Calculated properties

the bands' velocities (r²SCAN, with PBEsol's spin-orbit correction) gives orthorhombic Se1 Si2 Th3 in Immm, No. 71 (spin-orbit: if heavy) a plasma energy ħω_p (r2SCAN) of 4.11 eV.